| Compound | Space group | System | Functional | Remark | Result |
|---|---|---|---|---|---|
| TiAlN2 | I4_1/amd | migration of the He interstitial, highest-energy transition state of 3D migration, He with 1 Al and 1 N neighbors, host Al off-site | r2SCAN meta-GGA | - | d_min(He-Al) 1.41 angstrom; d_min(He-N) 1.65 angstrom; off-center displacement of He from the vacancy at the nearest ideal Al site 0.87 angstrom; jump length λ of the helium atom 1.35 angstrom |
| a-InZnO (In:Zn = 5:1) | - | O atom (bonded to 3 In; 3.33 Å from the defect) at interstitial H (charge -1; as a hydroxyl; nearest metals Zn at 2.3 Å, Zn at 2.6 Å, In at 2.7 Å, In at 2.7 Å and In at 3.0 Å) | LAK on r2SCAN geometries | such values missed their lab check; a learned potential made the glass; it may ionize in a larger cell; metals trap two of the electrons, and in HSE06 such forms are almost never as stable as charge +1; includes a lasting rearrangement of the glass | nuclear quadrupole coupling constant C_Q of ¹⁷O 3.33 MHz |
| nickel monosilicide (NiSi) | Pnma | structure type MnP, lattice parameters b < a < c, loaded normal to (001) under uniaxial strain conditions, zero lateral strain | r2SCAN meta-GGA | - | volumetric strain at a tensile strain of 1.2% 1.2 %; volumetric strain at a tensile strain of 3% 3.0 %; volumetric strain at a tensile strain of 6% 6.0 %; volumetric strain at a tensile strain of 9% 9.0 % |
| reaction of Ta(CH3O)2Br3 with CH3OH to form Ta(CH3O)3Br2 and HBr in the gas phase | - | - | PW6B95-D3(BJ)//ωB97X-D3(BJ) | the same calculation in ωB97M-V missed its lab check on transition metals' reaction enthalpies | molar reaction enthalpy ΔrH at T = 298 K -4.3 kJ mol⁻¹ |
| zinc-blende GaP | F-43m | Ru on Ga's site, charge -1, spin 1, about C3v symmetry, nucleus: Ga with 4 P at 2.34 to 2.37 Å, 3.85 Å from the atom with the most spin, mean of 6 alike | PBEsol on HSE06 geometries | the ground state is unsure | integrated spin magnetization in the atom's Voronoi volume 0.032 electrons |
| Al4Sb3As | P-43m | Cl at the As position, ordered alloy | r2SCAN+rVV10 | - | Bader charge of the Cl atom in charge state +2 -0.91 e; Bader charge of the Cl atom in charge state 0 -0.95 e |
| hydroxylated (0001) surface of wurtzite ZnO with 5.6 bridging OH groups per nm² | - | C atom (in C4H10Al; bonded to 3 H and C; 4.0 Å above the adsorbate-free surface's top heavy atom) of reacted AlEt3 (split into C4H10Al (on O) and C2H5 (on Zn)), at a coverage of 0.92/nm² | HSE06 ΔSCF on r2SCAN+rVV10 geometries | not checked against measurements; the slab has an unscreened polarization field; other products may be lower | EB(C 1s) − EB(C 1s of C bonded to 3 H and C in gaseous AlEt3) -2.44 eV |
| luzonite Ga3AlAs4 | - | vanadium at the Ga position, ordered alloy | HSE06 hybrid DFT | this method missed its lab check on levels | PL band width W(300 K) for hole capture by the -1 state 0.23 eV |
| amorphous In-Ga-Zn-O (In:Ga:Zn = 3:1:1) | - | In atom (bonded to 6 O at 2.05 to 2.34 Å), sample 7, generated by quenching, no defect introduced | r2SCAN with semicore states | such values missed their lab check, which had only other elements; a learned potential made the glass | quadrupole coupling constant C_Q of ¹¹⁵In -321 MHz |
| Si(100)-(2×1):F with one F per dimer atom | - | etch step (*Si)2(*SiF)SiF + NF3(g) → (*Si)(*SiF)SiF2 + *Si(NF2) (NF3 breaking the Si-Si back bond), simulation cell of 1.18 nm² | rev-vdW-DF2//r2SCAN+rVV10 | not checked against measurements; other bonds change too | energy change on forming the product from the separated reactants -1.74 eV |
| HCHO* → HCO* + H* on the N-terminated ε-TaN(10-11) surface | - | - | optB88-vdW//rev-vdW-DF2 | the same calculation in rev-vdW-DF2 missed its lab check | reaction barrier measured from the adsorbed reactant 0.63 eV; ETS relative to the gas-phase reactant -2.58 eV |
| a-InGaO (In:Ga = 3:1) | - | Ga atom (with a share of the trapped electrons; neighbours O at 1.88, 1.88 and 2.00 Å; nearest metal In at 2.67 Å; 1.7 Å from the defect) at an O vacancy holding one H (charge -1; as H on metal; the missing O was bonded to 3 In and 1 Ga; nearest metals Ga at 1.7 Å, In at 1.9 Å, In at 2.4 Å, In at 2.5 Å and In at 3.6 Å) | LAK on r2SCAN geometries | such values missed their lab check; a learned potential made the glass; it may ionize in a larger cell; metals trap two of the electrons, and in HSE06 such forms are almost never as stable as charge +1; the sign means little, as η is near 1 | ⁷¹Ga quadrupolar coupling constant C_Q -24.9 MHz; ηQ 0.89 |